DFT results

We ran DFT (LDA) on monoclinic Ba6Bi2SbBr3 [C2/m] (remark: doubtful: it includes the strain energy of another functional's geometry) and found that its energy of mixing from Ba2SbBr and Ba2BiBr in the R-3m structure is 0.343 meV/atom.
We ran rev-vdW-DF2 on monoclinic Ba6BiSb2Br3 [C2/m] (remark: doubtful: it includes the strain energy of another functional's geometry) and found that its energy of mixing from Ba2SbBr and Ba2BiBr in the R-3m structure is 0.434 meV/atom.